Computed values

- ScYLi$_2$Se$_2$S$_2$ (space group #166): r2SCAN meta-GGA density 3.74 g/cm³, energy above competing phases 17 meV/atom, cohesive energy 4.76 eV/atom
- TaAu$_2$CuTe$_4$ (space group #111): r2SCAN meta-GGA calculated band gap 1.12 eV
- SnZn$_4$P$_4$ (space group #115): r2SCAN meta-GGA calculated band gap 0.63 eV
- K2TiW3O12 (space group Pn-3m, no. 224): r2SCAN+U density 6.28 g/cm³, energy above competing phases 80 meV/atom
- AlYLa$_2$Te$_6$ (space group #36): r2SCAN+rVV10 volume 34.8 Å³/atom
- NiAs-type CrTe (space group P63/mmc): DFT (PBEsol) phonon-limited resistivity at 300 K along the best direction 23.60 μΩ cm, mean spin polarisation of a current that phonons alone scatter 6 %, size of the mean spin polarisation of a current that phonons alone scatter 6 %, largest spin polarisation along any direction of a current that phonons alone scatter 12 %
- SnPdNa$_2$ (space group #216): r2SCAN+rVV10 redness a* less yellowness b* -17
- MgCrP2O7 (space group P-1): r2SCAN+U density 3.42 g/cm³, energy above competing phases 11 meV/atom
- Be$_3$ZnTe$_4$ (space group #215), temperature: 300: Boltzmann equation in the hybrid HSE06 mean lattice thermal conductivity at 300 K by the Boltzmann equation in HSE06 25.66 W/(m K), lattice thermal conductivity in its worst direction at 300 K by the Boltzmann equation in HSE06 25.66 W/(m K), ratio of the best direction's lattice thermal conductivity to the worst's at 300 K by the Boltzmann equation in HSE06 1.00, mean width of the phonons, as a share of their frequency, at 300 K by the Boltzmann equation in HSE06 0.40 %, share of the lattice thermal conductivity that is tunnelling between modes at 300 K by the Boltzmann equation in HSE06 1.00 %
- Nb3Sb (space group Pm-3n): DFT (PBEsol) shear modulus 90 GPa, Young's modulus 233 GPa
- Be$_3$GeP$_2$Te$_2$ (space group #115): HSE06 hybrid DFT calculated band gap 1.47 eV
- CrAgOF$_4$ (space group #85): HSE06 hybrid DFT calculated least direct gap 3.44 eV
- ZnCu$_5$Ge$_6$O$_{18}$ (space group #10): r2SCAN meta-GGA density 5.03 g/cm³, energy above competing phases 43 meV/atom, cohesive energy 4.60 eV/atom
- TaTiSr$_2$O$_6$ (space group #225): r2SCAN meta-GGA bulk modulus 188 GPa
- Lu$_4$Li$_4$K$_2$O$_9$(11$\bar{1}$) slab (space group #12): r2SCAN meta-GGA surface energy 1.08 J/m2
- CsCuTe2S2 (space group P212121): r2SCAN meta-GGA bulk modulus 14 GPa
- NbTlI$_3$Br$_3$ (space group #146): vdW-DF-cx formation energy -0.64 eV/atom
- IrSi2 (space group Cmce): rev-vdW-DF2 density 9.13 g/cm³, energy above competing phases 153 meV/atom, states at Fermi level 0.47 per eV per atom
- HfScB$_4$ (space group #191), spin-orbit: if heavy: the Boltzmann equation for a metal (on r2SCAN's electron-phonon coupling, with PBEsol's spin-orbit correction) phonon-limited resistivity at 300 K in r2SCAN, with any correction for spin-orbit coupling 11.60 μΩ cm, phonon-limited resistivity at 300 K along the best direction 9.93 μΩ cm, ratio of the highest to the lowest resistivity by direction 1.76, mean free path of electrons at 300 K in r2SCAN, with any correction for spin-orbit coupling 16.5 nm, Drude lifetime of the electrons at 300 K in r2SCAN, with any correction for spin-orbit coupling 21.7 fs, resistivity at 300 K of a square wire 8 nm wide in r2SCAN, with any correction for spin-orbit coupling 22.8 μΩ cm
- HgBaGeTe$_4$ (space group #40): r2SCAN meta-GGA shear modulus 11 GPa, Young's modulus 29 GPa
- IrRhSe$_3$ (space group #14): r2SCAN+rVV10 volume 18.5 Å³/atom
- BiFe$_2$O (space group #141): r2SCAN meta-GGA width of the hyperbolic range of photon energy 0.00 eV, chroma C* 4, lightness L* 80, redness a* 1, yellowness b* -4, least plasma energy over polarisations 1.50 eV
- YTb$_4$N$_3$ (space group #166): r2SCAN meta-GGA (remark: 4f moments left out) largest atomic moment 0.28 μB, magnetisation 0.00 T, size of the spin polarisation at Fermi level 0.00 %, lead of parallel spins over the best other order -10 meV per magnetic atom
- Bi$_4$AlGaCs$_4$ (space group #11), start: r²SCAN: G0W0@r2SCAN least direct gap by G0W0 from r2SCAN 1.71 eV, excess of the least direct gap over the band gap by G0W0 from r2SCAN 0.08 eV
- Al$_2$TiO$_5$ (aluminum titanate) (space group #12): r2SCAN meta-GGA magnetic moment 0.00 μB/atom
- Sc$_5$N$_4$H (space group #87): r2SCAN meta-GGA magnetic moment 0.00 μB/atom
- Mo$_3$WTe$_8$ (space group #160): r2SCAN+rVV10 bulk modulus 39 GPa
- SnGeSe$_2$ (space group #198): r2SCANh calculated band gap 1.69 eV
- AgCa$_3$HClF$_3$ (space group #44): TASK calculated excess of the least direct gap over the band gap in TASK 0.78 eV
- CoZnS$_2$ (space group #26): r2SCAN meta-GGA formation energy -0.73 eV/atom
- Y2Zr2O7 (space group P-1): DD-r2SCANH with spin-orbit coupling excess of the least direct gap over the band gap by DD-r2SCANH 0.07 eV
- GaSrC$_3$(0001) slab (space group #191): r2SCAN meta-GGA surface energy 0.51 J/m2